Compound, Symmetry, System, Functional, Remark, Result
La2PdGe2, C2/m, "(010) surface, 6.6 Å film", DFT-PBEsol, -, DOS within ~0.2 eV of EF 0.708 states/eV per atom
Ge1 Ti1 Y1(100) surface, I4/mmm, 4.0 Å film, DFT (r2SCAN), -, γ_surf 1.55 J/m²
Co1 Ni4 Si10(100) surface, I4/m, 8.5 Å film, vdW-DF-C09, doubtful: it includes the strain energy of another functional's geometry, γ_surf 2.07 J/m²
brownmillerite Sr₂In₂O₅, Ima2, "substitutional Ti on the In site (6-fold site), 1 in 8", hybrid DFT (HSE06), -, computed widest band gap in the vicinity of the Fermi level 2.950 eV; computed HOMO-LUMO energy gap ΔEHL 0.000 eV
BaCa2Mg2Sn2, R-3m, "(10-11) surface, 8.7 Å film", mBEEF, -, electron work function 3.26 eV
Al2 Mo1 Ti1(010) surface, Imm2, 10.5 Å film, DFT-PBEsol, -, electron work function 4.40 eV
Pt5Pd, P4/mmm, "Fe substituting for Pd, 1 in 4", hybrid DFT (HSE06), "doubtful: the cells may be in different spin or electronic states, so their differences needn't come from the stated change", energy of substitution -2.58 eV
B1 Ba1 Rh1(100) surface, P4/nmm, 9.7 Å film, DFT (LDA), doubtful: it includes the strain energy of another functional's geometry, γ_surf 1.27 J/m²